Relaxed structures from a DFT study of a Si vacancy near the interface of HfO2/SiO2 on Si(001)

They can include metastable forms and reference structures, such as a clean host or a free molecule. Learned potentials proposed many of the starting structures, and made any amorphous part.

A periodic cell (H4Hf33O130Si121, charge +2), relaxed in HSE06:
288
Lattice="10.8885 0 0 0 10.8885 0 1.0762 -0.3654 37.9438" pbc="T T T"
O 2.87 2.737 0.222
Si 4.049 3.858 0.283
O 8.33 8.138 0.271
Si 9.481 9.279 0.252
Si 1.603 1.742 0.427
Si 2.021 7.068 0.355
Si 4.116 9.424 0.426
Si 7.223 6.981 0.496
Si 7.527 1.813 0.561
Si 9.195 3.595 0.622
Si 0.26 8.16 1.536
Si 2.838 0.078 1.641
Si 8.51 0.038 1.702
Si 5.696 2.794 1.661
Si 3.042 5.477 1.704
Si 5.645 8.208 1.729
Si 8.33 5.398 1.82
Si 0.113 2.778 1.865
Si 4.282 1.411 2.998
Si 9.826 6.805 3.008
Si 1.532 9.545 2.995
Si 7.049 9.585 3.017
Si 1.583 4.179 3.066
Si 4.353 6.818 3.106
Si 9.793 1.308 3.192
Si 6.94 4.113 3.163
Si 8.428 8.201 4.339
Si 5.668 0.043 4.364
Si 8.365 2.72 4.436
Si 2.932 2.782 4.402
Si 2.916 8.189 4.358
Si 0.267 -0.035 4.489
Si 0.258 5.49 4.465
Si 5.639 5.481 4.514
Si 4.241 9.576 5.728
Si 1.61 1.394 5.784
Si 6.991 1.375 5.772
Si 9.75 4.101 5.772
Si 7.088 6.808 5.766
Si 1.615 6.885 5.821
Si 9.739 9.514 5.781
Si 4.279 4.14 5.85
Si 5.847 8.392 6.936
Si 8.37 0.012 7.088
Si 0.225 2.745 7.125
Si 5.636 2.722 7.129
Si 2.948 0.04 7.157
Si 2.919 5.502 7.211
Si 8.409 5.453 7.16
Si 11.077 8.166 7.15
Si 4.309 1.388 8.519
Si 9.719 1.369 8.46
Si 1.564 4.125 8.523
Si 6.979 4.097 8.457
Si 9.747 6.808 8.531
Si 1.579 9.512 8.457
Si 7.045 9.571 8.54
Si 11.046 -0.039 9.826
Si 2.936 2.765 9.839
Si 2.92 8.134 9.819
Si 5.67 0.03 9.864
Si 8.327 2.7 9.858
Si 5.621 5.398 9.86
Si 11.069 5.429 9.889
Si 8.367 8.157 9.872
Si 1.542 1.357 11.061
Si 4.362 9.466 11.142
Si 9.662 4.066 11.192
Si 1.584 6.784 11.195
Si 6.933 6.822 11.179
Si 7.012 1.346 11.283
Si 4.276 4.094 11.266
Si 9.694 9.525 11.256
Si 2.932 0.026 12.358
Si 11.044 2.633 12.431
Si 8.287 5.425 12.548
Si 5.662 2.709 12.647
Si 2.95 5.506 12.611
Si 5.663 8.164 12.634
Si 11.099 8.161 12.555
Si 8.314 -0.058 12.69
Si 1.508 4.03 13.696
Si 1.652 9.577 13.732
Si 4.245 1.272 13.882
Si 9.765 1.303 13.915
Si 9.692 6.8 13.879
Si 6.976 4.102 14.02
Si 4.236 6.909 14.047
Si 6.99 9.466 14.148
Si 2.601 2.501 15.049
Si 10.898 5.17 15.038
Si 0.537 0.16 15.153
Si 8.698 2.94 15.181
Si 3.265 8.766 15.219
Si 5.081 10.391 15.217
Si 5.829 5.751 15.319
O 1.537 1.376 15.549
Si 8.236 7.831 15.456
O 9.807 4.07 15.609
O 7.056 6.745 15.705
H 0.78 5.83 16.111
O 3.035 3.305 16.376
O 8.151 2.165 16.493
O 11.197 10.222 16.535
H 5.361 -0.038 16.604
O 5.096 5.416 16.715
O 2.484 8.652 16.668
O 8.915 8.075 16.918
Si 1.279 9.356 17.54
O 6.462 3.551 17.82
Si 2.566 3.373 17.939
Si 7.839 2.714 17.999
O 1.051 3.987 18.029
O 10.029 5.908 17.956
Si 5.304 4.637 18.121
Si 9.783 7.491 18.191
O 11.221 8.231 18.189
O 9.21 3.477 18.435
O 2.64 1.888 18.531
O 3.811 4.194 18.595
Si 10.487 4.492 18.634
O 1.957 10.266 18.672
O 7.418 1.517 18.96
O 5.942 5.546 19.283
Si 2.052 0.765 19.525
O 9.008 7.748 19.603
O 11.437 1.266 19.88
O 6.646 10.083 19.963
Si 7.512 0.551 20.25
O 10.701 4.727 20.194
O 9.111 0.277 20.405
Si 6.379 5.191 20.812
O 2.928 0.602 20.854
Si 10.368 1.038 21.048
O 7.819 4.531 21.066
Si 9.193 7.996 21.21
Hf 5.985 8.813 21.31
O 5.269 4.171 21.434
O 6.377 6.671 21.487
O 7.066 1.211 21.639
O 10.368 8.947 21.568
O 3.244 5.772 21.666
Hf 9.704 4.472 21.831
O 10.02 2.425 21.881
O 4.141 8.24 21.854
O 9.304 6.582 22.047
O 7.854 8.575 22.025
O 1.551 7.714 22.145
O 2.85 3.16 22.17
Si 3.881 4.384 22.2
O 11.006 0.281 22.329
Si 3.012 7.203 22.365
O 5.395 10.28 22.579
Hf 3.136 1.051 22.782
O 11.272 4.817 23.14
Hf 0.689 9.243 23.116
Hf 7.573 6.656 23.324
O 2.581 9.974 23.271
Hf 6.572 0.862 23.535
O 4.887 1.956 23.578
O 1.573 1.83 23.707
O 6.466 5.031 23.823
Hf 10.427 1.554 23.95
O 3.833 4.619 23.851
O 8.85 4.879 23.93
O 8.398 2.002 23.999
O 3.347 7.232 24.037
O 5.874 7.631 24.027
Hf 4.431 9.214 24.132
Hf 1.836 3.842 24.173
Hf 10.42 6.044 24.728
O 11.455 7.841 24.651
O 10.637 10.627 24.733
O 8.725 7.453 24.777
O 6.21 10.17 24.896
Hf 7.492 3.625 25.015
Hf 5.036 5.938 24.988
O 3.702 0.346 25.059
O 10.998 3.079 25.255
O 1.371 5.497 25.449
O 6.569 1.693 25.53
Hf 4.531 2.208 25.71
O 2.704 3.019 25.888
O 5.578 4.026 25.929
Hf 2.148 7.33 26.007
O 3.701 8.788 26.025
O 6.692 6.286 26.326
O 3.748 6.043 26.507
O 8.606 9.78 26.517
O 9.781 6.007 26.603
Hf 6.824 -0.234 26.757
Hf 8.297 7.595 26.779
Hf 10.523 10.443 26.786
O 1.452 0.789 26.864
O 7.978 3.767 26.912
O 1.274 9.134 26.869
Hf 3.014 10.486 26.909
O 9.926 1.472 27.045
Hf 0.93 2.726 27.156
O 4.682 0.914 27.348
O 6.51 8.833 27.567
Hf 6.504 4.934 27.896
O 9.972 7.943 28.018
O 1.926 6.906 28.063
O 7.253 1.151 28.185
O 10.379 3.926 28.208
O 2.237 3.795 28.323
Hf 8.865 2.51 28.378
O 4.903 3.69 28.47
Hf 3.371 5.483 28.488
O 8.022 6.185 28.546
Hf 9.955 5.873 28.738
O 5.211 6.411 28.848
O 2.769 9.721 28.868
O 10.619 10.338 28.871
Hf 0.83 8.524 28.969
Hf 5.588 1.891 29.199
O 0.92 1.88 29.373
O 7.291 3.477 29.414
Hf 5.773 8.345 29.393
O 5.392 10.488 29.646
O 3.729 1.516 29.915
O 11.056 6.955 30.119
Hf 2.357 2.983 30.204
O 9.257 1.875 30.272
O 2.89 5.123 30.38
O 7.38 8.232 30.39
Hf 3.597 10.371 30.518
Hf 10.889 0.497 30.58
O 9.542 4.644 30.782
O 4.418 8.492 30.907
O 0.919 9.371 30.881
O 5.862 2.489 31.256
Hf 7.927 3.246 31.394
O 1.944 0.858 31.622
O 1.076 3.698 31.677
Si 10.594 4.502 31.984
Si 7.721 8.427 31.952
O 3.524 3.407 32.066
O 7.086 4.923 32.119
Hf 11.167 7.871 32.122
O 9.18 7.869 32.218
O 9.89 0.104 32.287
O 2.41 7.226 32.27
O 7.47 9.969 32.344
Si 4.834 2.606 32.516
Hf 2.526 5.201 32.451
O 11.251 5.824 32.622
O 7.836 1.73 32.666
O 3.225 9.854 32.712
O 6.524 7.601 32.776
Si 8.425 0.263 32.933
O 4.248 1.143 32.922
Si 2.746 0.483 33.002
O 4.747 5.966 32.969
Hf 4.073 7.97 32.951
O 9.812 3.597 33.118
Si 6.394 5.954 33.11
O 5.433 3.314 33.865
O 11.208 8.704 33.941
O 1.934 0.787 34.336
O 2.443 5.223 34.43
O 7.202 5.855 34.535
O 8.288 0.079 34.565
Si 10.011 3.444 34.759
O 3.438 7.645 34.833
O 11.528 2.889 35.146
O 8.826 2.515 35.313
O 9.65 4.909 35.334
O 9.283 7.463 35.295
O 3.503 2.526 35.395
Si 5.124 2.788 35.377
Si 2.467 6.48 35.428
Si 10.779 8.135 35.364
O 6.223 1.581 35.547
Si 1.97 1.951 35.462
Si 8.502 6.06 35.485
Si 7.834 1.254 35.561
O 11.859 7.009 35.785
O 5.447 3.787 36.643
O 10.81 9.226 36.619
O 1.88 1.257 36.94
O 2.907 5.915 36.908
O 7.886 5.998 37.002
O 8.155 0.796 37.082
H 5.833 9.643 37.167
H 10.774 3.681 37.256
O 4.096 7.934 37.934

A periodic cell (H4Hf33O130Si121, charge +1, net moment 1 μB), relaxed in HSE06:
288
Lattice="10.8885 0 0 0 10.8885 0 1.0762 -0.3654 37.9438" pbc="T T T"
O 2.877 2.741 0.197
Si 4.052 3.868 0.293
O 8.338 8.137 0.252
Si 9.486 9.284 0.268
Si 1.613 1.746 0.438
Si 2.029 7.08 0.373
Si 4.125 9.427 0.448
Si 7.23 6.986 0.513
Si 7.529 1.821 0.581
Si 9.197 3.601 0.639
Si 0.268 8.166 1.551
Si 8.507 0.038 1.714
Si 2.849 0.087 1.659
Si 5.694 2.809 1.668
Si 3.048 5.486 1.717
Si 5.651 8.208 1.75
Si 8.338 5.408 1.838
Si 0.122 2.784 1.872
Si 4.292 1.43 3.012
Si 9.834 6.819 3.026
Si 1.546 9.545 3.014
Si 7.053 9.59 3.037
Si 1.587 4.186 3.079
Si 4.358 6.819 3.131
Si 9.799 1.311 3.196
Si 6.937 4.127 3.177
Si 5.653 0.044 4.373
Si 8.365 2.724 4.437
Si 2.944 2.801 4.423
Si 2.934 8.201 4.396
Si 8.42 8.189 4.36
Si 0.271 -0.034 4.495
Si 0.271 5.505 4.481
Si 5.652 5.494 4.55
Si 1.618 1.394 5.785
Si 6.995 1.373 5.767
Si 9.751 4.107 5.77
Si 7.069 6.86 5.799
Si 9.74 9.516 5.781
Si 4.303 9.559 5.753
Si 4.27 4.167 5.886
Si 1.64 6.872 5.851
Si 2.962 0.024 7.139
Si 8.373 0.014 7.095
Si 0.225 2.744 7.12
Si 5.633 2.717 7.122
Si 8.398 5.463 7.143
Si 11.075 8.16 7.144
Si 5.711 8.252 7.11
Si 2.957 5.543 7.319
Si 9.723 1.37 8.443
Si 6.978 4.096 8.44
Si 1.585 9.503 8.44
Si 4.309 1.376 8.514
Si 1.556 4.115 8.513
Si 9.74 6.803 8.527
Si 7.044 9.566 8.487
Si 5.682 0.009 9.842
Si 11.046 -0.049 9.81
Si 8.322 2.694 9.846
Si 2.928 2.752 9.828
Si 5.59 5.396 9.826
Si 2.93 8.081 9.77
Si 8.352 8.167 9.848
Si 11.061 5.417 9.88
Si 1.539 1.343 11.051
Si 6.92 6.817 11.146
Si 4.356 9.444 11.105
Si 9.653 4.059 11.183
Si 1.579 6.775 11.18
Si 9.69 9.515 11.239
Si 7.004 1.335 11.267
Si 4.27 4.084 11.25
Si 2.933 0.002 12.334
Si 11.039 2.623 12.417
Si 8.27 5.423 12.524
Si 11.095 8.152 12.539
Si 5.655 2.7 12.63
Si 2.943 5.496 12.597
Si 5.656 8.154 12.611
Si 8.312 -0.065 12.673
Si 1.503 4.019 13.685
Si 1.648 9.567 13.72
Si 4.24 1.258 13.86
Si 9.76 1.295 13.904
Si 9.681 6.792 13.859
Si 6.969 4.096 14.002
Si 4.233 6.9 14.032
Si 6.985 9.455 14.126
Si 2.598 2.488 15.031
Si 10.886 5.162 15.016
Si 0.536 0.154 15.136
Si 8.692 2.937 15.161
Si 3.263 8.757 15.204
Si 5.078 10.381 15.197
Si 5.829 5.746 15.301
Si 8.23 7.823 15.437
O 1.536 1.368 15.551
O 9.799 4.066 15.608
O 7.052 6.739 15.712
H 0.761 5.823 16.094
O 3.039 3.288 16.367
O 8.145 2.169 16.485
O 11.196 10.221 16.529
H 5.356 -0.051 16.587
O 5.102 5.402 16.706
O 2.487 8.649 16.665
O 8.911 8.068 16.91
Si 1.279 9.353 17.523
O 6.462 3.542 17.847
Si 2.569 3.366 17.922
Si 7.843 2.709 17.989
O 1.054 3.981 18.027
O 10.029 5.907 17.964
Si 5.301 4.633 18.111
Si 9.782 7.493 18.175
O 11.22 8.231 18.185
O 9.212 3.471 18.439
O 2.639 1.887 18.534
O 3.809 4.19 18.589
Si 10.49 4.487 18.624
O 1.95 10.26 18.672
O 7.437 1.507 18.955
O 5.931 5.547 19.282
Si 2.048 0.759 19.515
O 9.013 7.751 19.6
O 11.434 1.263 19.881
O 6.647 10.083 19.967
Si 7.514 0.552 20.248
O 10.703 4.715 20.19
O 9.109 0.268 20.426
Si 6.375 5.189 20.804
O 2.921 0.6 20.852
Si 10.37 1.035 21.052
O 7.817 4.533 21.069
Si 9.195 7.994 21.203
Hf 5.987 8.809 21.305
O 5.269 4.17 21.437
O 6.372 6.667 21.487
O 7.06 1.216 21.635
O 10.364 8.946 21.581
O 3.245 5.773 21.67
Hf 9.707 4.472 21.822
O 10.021 2.422 21.887
O 4.142 8.242 21.861
O 9.307 6.58 22.044
O 7.853 8.568 22.021
O 2.848 3.162 22.172
Si 3.881 4.385 22.201
O 1.552 7.714 22.15
O 11.014 0.282 22.333
Si 3.013 7.204 22.369
O 5.402 10.275 22.579
Hf 3.132 1.051 22.774
O 11.271 4.815 23.141
Hf 0.69 9.244 23.121
Hf 7.575 6.651 23.319
O 2.584 9.975 23.274
Hf 6.572 0.863 23.53
O 4.884 1.952 23.575
O 1.575 1.831 23.71
O 6.466 5.029 23.825
O 3.834 4.618 23.852
O 8.85 4.88 23.933
Hf 10.428 1.556 23.952
O 8.399 2 24
O 3.348 7.232 24.041
O 5.876 7.628 24.03
Hf 4.434 9.214 24.132
Hf 1.836 3.843 24.175
Hf 10.42 6.045 24.727
O 11.455 7.842 24.656
O 10.638 10.628 24.737
O 8.723 7.452 24.776
O 6.212 10.171 24.897
Hf 7.493 3.625 25.016
Hf 5.038 5.938 24.991
O 3.704 0.345 25.064
O 11 3.078 25.258
O 1.371 5.499 25.449
O 6.569 1.695 25.527
Hf 4.531 2.206 25.708
O 2.706 3.02 25.89
O 5.579 4.025 25.93
Hf 2.149 7.331 26.011
O 3.703 8.788 26.026
O 6.693 6.288 26.329
O 3.749 6.043 26.509
O 8.607 9.782 26.518
O 9.783 6.012 26.604
Hf 6.825 -0.23 26.758
Hf 8.3 7.596 26.78
Hf 10.526 10.445 26.792
O 1.456 0.79 26.866
O 7.98 3.77 26.912
O 1.278 9.136 26.873
Hf 3.016 10.485 26.913
O 9.929 1.473 27.049
Hf 0.934 2.727 27.163
O 4.686 0.916 27.349
O 6.509 8.839 27.568
Hf 6.508 4.937 27.899
O 9.975 7.948 28.019
O 1.931 6.911 28.066
O 7.256 1.157 28.184
O 10.383 3.93 28.207
O 2.241 3.799 28.325
Hf 8.869 2.514 28.383
O 4.908 3.696 28.474
Hf 3.376 5.486 28.495
O 8.025 6.19 28.547
Hf 9.958 5.877 28.745
O 5.215 6.416 28.849
O 2.773 9.727 28.874
O 10.622 10.342 28.874
Hf 0.832 8.527 28.976
Hf 5.592 1.896 29.206
O 0.923 1.885 29.371
O 7.297 3.484 29.416
Hf 5.775 8.352 29.398
O 5.399 10.499 29.651
O 3.73 1.523 29.912
O 11.061 6.957 30.117
Hf 2.358 2.989 30.209
O 9.263 1.882 30.272
O 2.894 5.125 30.382
O 7.381 8.237 30.392
Hf 3.603 10.38 30.526
Hf 10.893 0.501 30.587
O 9.548 4.654 30.777
O 4.421 8.5 30.907
O 0.917 9.375 30.885
O 5.862 2.502 31.255
Hf 7.931 3.255 31.402
O 1.946 0.864 31.621
O 1.077 3.703 31.678
Si 10.596 4.508 31.985
Si 7.725 8.429 31.955
O 3.525 3.41 32.068
O 7.089 4.932 32.119
Hf 11.172 7.879 32.138
O 9.185 7.87 32.211
O 9.891 0.113 32.289
O 2.414 7.23 32.269
O 7.476 9.972 32.345
Si 4.836 2.611 32.521
Hf 2.529 5.206 32.464
O 11.256 5.83 32.622
O 7.834 1.731 32.655
O 3.222 9.858 32.709
O 6.527 7.606 32.778
Si 8.426 0.268 32.94
O 4.251 1.141 32.905
Si 2.747 0.489 33.005
O 4.751 5.972 32.97
Hf 4.075 7.974 32.962
O 9.807 3.605 33.112
Si 6.398 5.959 33.119
O 5.435 3.317 33.866
O 11.203 8.715 33.945
O 1.935 0.792 34.335
O 2.453 5.234 34.432
O 7.205 5.861 34.539
O 8.285 0.089 34.568
Si 10.01 3.451 34.762
O 3.437 7.652 34.829
O 11.528 2.892 35.133
O 8.818 2.523 35.295
O 9.652 4.919 35.325
O 9.281 7.47 35.286
O 3.502 2.533 35.376
Si 5.124 2.797 35.388
Si 2.469 6.487 35.443
Si 10.776 8.145 35.376
O 6.222 1.587 35.543
Si 1.972 1.955 35.47
Si 8.504 6.068 35.499
Si 7.833 1.263 35.574
O 11.855 7.009 35.767
O 5.446 3.801 36.641
O 10.818 9.23 36.624
O 1.888 1.262 36.94
O 2.909 5.931 36.914
O 7.892 6.003 37.008
O 8.163 0.813 37.087
H 5.846 9.645 37.188
H 10.757 3.677 37.262
O 4.105 7.942 37.929

A periodic cell (H4Hf33O130Si121, net moment 2 μB), relaxed in HSE06:
288
Lattice="10.8885 0 0 0 10.8885 0 1.0762 -0.3654 37.9438" pbc="T T T"
O 2.859 2.724 0.166
O 8.325 8.117 0.22
Si 4.035 3.848 0.298
Si 9.47 9.267 0.272
Si 1.599 1.727 0.431
Si 2.012 7.054 0.381
Si 4.11 9.393 0.439
Si 7.207 6.978 0.508
Si 7.512 1.8 0.585
Si 9.179 3.576 0.631
Si 2.832 0.055 1.633
Si 0.249 8.147 1.55
Si 8.49 0.019 1.72
Si 5.676 2.784 1.667
Si 3.027 5.46 1.725
Si 8.309 5.389 1.812
Si 5.641 8.199 1.758
Si 0.105 2.76 1.863
Si 4.273 1.386 2.989
Si 9.792 6.796 3.005
Si 1.532 9.531 3.007
Si 1.56 4.156 3.08
Si 4.344 6.802 3.131
Si 7.043 9.579 3.056
Si 9.786 1.294 3.201
Si 6.924 4.109 3.169
Si 5.638 0.037 4.386
Si 2.927 2.744 4.391
Si 8.35 2.711 4.442
Si 0.215 5.486 4.45
Si 2.916 8.188 4.387
Si 8.412 8.171 4.374
Si 5.641 5.471 4.543
Si 0.26 10.836 4.5
Si 1.607 1.367 5.799
Si 6.982 1.376 5.79
Si 4.242 4.103 5.818
Si 9.725 4.094 5.785
Si 1.582 6.841 5.787
Si 7.05 6.847 5.805
Si 4.292 9.543 5.755
Si 9.743 9.499 5.804
Si 8.361 -0.001 7.107
Si 0.213 2.73 7.13
Si 5.626 2.747 7.139
Si 5.674 8.218 7.121
Si 2.964 0.004 7.159
Si 2.911 5.487 7.155
Si 8.375 5.463 7.165
Si 0.219 8.149 7.161
Si 4.315 1.381 8.52
Si 9.714 1.36 8.458
Si 1.565 4.12 8.477
Si 6.882 4.2 8.494
Si 9.745 6.807 8.533
Si 1.686 9.413 8.488
Si 7.027 9.547 8.492
Si 11.099 -0.069 9.8
Si 8.301 2.748 9.833
Si 2.95 2.79 9.823
Si 5.444 5.637 9.827
Si 3.152 7.968 9.803
Si 5.696 0.021 9.856
Si 11.102 5.436 9.872
Si 8.362 8.177 9.863
Si 1.565 1.364 11.041
Si 4.298 4.139 11.246
Si 9.676 4.083 11.171
Si 1.63 6.794 11.182
Si 6.947 6.83 11.187
Si 4.38 9.48 11.158
Si 9.717 9.53 11.24
Si 7.023 1.363 11.267
Si 2.96 0.045 12.351
Si 11.055 2.639 12.403
Si 8.312 5.452 12.532
Si 11.129 8.164 12.533
Si 5.669 2.738 12.619
Si 2.951 5.499 12.621
Si 5.7 8.192 12.643
Si 8.338 -0.04 12.672
Si 1.509 4.023 13.698
Si 1.67 9.592 13.72
Si 4.266 1.299 13.871
Si 9.785 1.32 13.906
Si 9.719 6.812 13.874
Si 6.999 4.118 13.997
Si 4.257 6.921 14.036
Si 7.016 9.493 14.151
Si 2.614 2.499 15.038
Si 10.906 5.175 15.031
Si 0.558 0.171 15.138
Si 8.711 2.961 15.16
Si 3.288 8.779 15.201
Si 5.097 10.414 15.205
Si 5.858 5.769 15.294
Si 8.254 7.846 15.439
O 1.57 1.369 15.583
O 9.81 4.088 15.641
O 7.075 6.763 15.731
H 0.794 5.815 16.115
O 3.053 3.307 16.378
O 8.164 2.188 16.491
O 11.204 10.237 16.537
H 5.353 -0.021 16.602
O 5.134 5.411 16.707
O 2.507 8.67 16.67
O 8.928 8.085 16.925
Si 1.294 9.368 17.515
Si 2.587 3.383 17.926
O 6.476 3.547 17.881
Si 7.861 2.719 17.989
O 10.046 5.921 17.985
O 1.07 3.99 18.051
Si 5.317 4.647 18.108
Si 9.802 7.51 18.177
O 11.24 8.248 18.2
O 9.225 3.482 18.464
O 2.662 1.908 18.554
O 3.825 4.21 18.598
Si 10.504 4.497 18.628
O 1.96 10.274 18.677
O 7.464 1.511 18.959
O 5.94 5.563 19.288
Si 2.059 0.772 19.511
O 9.031 7.762 19.61
O 11.446 1.278 19.885
O 6.662 10.089 19.972
Si 7.529 0.558 20.248
O 10.714 4.724 20.201
O 9.122 0.268 20.444
Si 6.376 5.194 20.805
O 2.925 0.606 20.857
Si 10.386 1.042 21.053
O 7.817 4.543 21.088
Si 9.2 7.997 21.21
Hf 5.994 8.809 21.295
O 5.271 4.173 21.441
O 6.368 6.669 21.498
O 7.068 1.222 21.636
O 10.357 8.955 21.61
O 3.246 5.779 21.673
Hf 9.713 4.476 21.818
O 10.029 2.425 21.896
O 4.149 8.247 21.879
O 7.852 8.565 22.025
O 9.314 6.584 22.056
O 2.845 3.169 22.175
Si 3.881 4.389 22.2
O 1.556 7.722 22.154
O 11.04 0.292 22.334
Si 3.016 7.208 22.374
O 5.416 10.271 22.577
Hf 3.13 1.056 22.77
O 11.273 4.819 23.148
Hf 0.696 9.252 23.128
Hf 7.576 6.648 23.318
O 2.593 9.979 23.28
Hf 6.575 0.864 23.525
O 4.885 1.95 23.573
O 1.581 1.837 23.721
O 6.467 5.027 23.829
Hf 10.433 1.561 23.949
O 3.836 4.62 23.854
O 8.851 4.882 23.942
O 8.402 2 24.005
O 3.348 7.231 24.046
O 5.879 7.624 24.042
Hf 4.442 9.212 24.128
Hf 1.839 3.847 24.178
Hf 10.42 6.049 24.728
O 11.458 7.846 24.661
O 10.638 10.631 24.736
O 8.722 7.453 24.779
O 6.217 10.172 24.896
Hf 7.496 3.625 25.018
Hf 5.04 5.937 24.993
O 3.709 0.347 25.071
O 11.001 3.079 25.261
O 6.569 1.695 25.527
O 1.371 5.501 25.455
Hf 4.532 2.204 25.707
O 2.709 3.023 25.894
O 5.581 4.025 25.935
Hf 2.152 7.332 26.012
O 3.705 8.79 26.026
O 6.692 6.287 26.334
O 3.75 6.042 26.511
O 8.608 9.782 26.521
O 9.783 6.013 26.605
Hf 6.826 -0.228 26.756
Hf 8.299 7.595 26.781
Hf 10.527 10.445 26.791
O 1.456 0.789 26.863
O 7.981 3.77 26.914
O 1.279 9.137 26.875
Hf 3.019 10.486 26.914
O 9.928 1.472 27.05
Hf 0.934 2.726 27.164
O 4.688 0.917 27.351
O 6.504 8.843 27.567
Hf 6.507 4.934 27.901
O 9.973 7.947 28.021
O 1.938 6.915 28.068
O 7.256 1.156 28.184
O 10.383 3.93 28.205
O 2.238 3.8 28.324
Hf 8.869 2.514 28.385
O 4.906 3.698 28.476
Hf 3.376 5.484 28.497
O 8.024 6.189 28.548
Hf 9.956 5.874 28.748
O 5.214 6.416 28.849
O 2.773 9.73 28.877
O 10.621 10.341 28.872
Hf 0.831 8.525 28.978
Hf 5.591 1.895 29.207
O 0.92 1.883 29.366
O 7.296 3.481 29.415
Hf 5.767 8.353 29.397
O 5.4 10.504 29.656
O 3.726 1.525 29.905
O 11.063 6.951 30.113
Hf 2.353 2.988 30.209
O 9.264 1.882 30.271
O 2.892 5.121 30.38
O 7.375 8.233 30.384
Hf 3.604 10.383 30.53
Hf 10.89 0.499 30.586
O 9.543 4.656 30.769
O 4.416 8.502 30.905
O 0.906 9.372 30.885
O 5.854 2.504 31.252
Hf 7.927 3.254 31.405
O 1.941 0.86 31.612
O 1.067 3.7 31.674
Si 7.717 8.422 31.949
Si 10.587 4.507 31.982
O 3.515 3.404 32.066
O 7.076 4.932 32.103
Hf 11.165 7.877 32.145
O 9.177 7.861 32.198
O 9.883 0.109 32.282
O 2.406 7.227 32.264
O 7.471 9.965 32.335
Si 4.829 2.608 32.52
Hf 2.522 5.202 32.466
O 7.823 1.721 32.639
O 11.248 5.827 32.619
O 3.21 9.853 32.706
O 6.517 7.602 32.769
Si 8.417 0.262 32.936
O 4.245 1.131 32.884
Si 2.738 0.485 33.001
O 4.739 5.968 32.959
Hf 4.063 7.969 32.968
O 9.787 3.604 33.1
Si 6.387 5.954 33.111
O 5.427 3.31 33.862
O 11.186 8.718 33.941
O 1.92 0.79 34.322
O 2.446 5.226 34.426
O 7.192 5.853 34.525
O 8.271 0.082 34.559
Si 9.994 3.446 34.758
O 3.424 7.639 34.824
O 11.515 2.888 35.109
O 8.801 2.513 35.275
O 9.632 4.914 35.313
O 9.266 7.464 35.263
O 3.488 2.527 35.35
Si 5.112 2.79 35.39
Si 2.454 6.475 35.448
Si 10.758 8.142 35.376
O 6.208 1.575 35.529
Si 1.958 1.951 35.464
Si 8.486 6.066 35.495
Si 7.82 1.252 35.575
O 11.836 6.998 35.739
O 5.433 3.79 36.638
O 10.805 9.219 36.62
O 1.872 1.253 36.923
O 2.879 5.911 36.912
O 7.862 6.008 36.992
O 8.154 0.799 37.078
H 10.731 3.63 37.242
H 5.832 9.601 37.172
O 4.105 7.895 37.912
